Computed values

- hydrogen interstitial (H_i) in the vicinity of the monolayer WS₂/a-HfO₂ interface, site in a-HfO₂ at 5.6 Å from interface no. 2, bound to 1 O in the +1 state and to 3 Hf in the -1 state: TASK (remark: one site in one model; a metastable level in HSE06; the H stays a proton, with its electrons on the stack's own atoms; the same calculation in HSE06 missed its lab check) transition level above valence band of monolayer WS2 (0/-1) 0.38 eV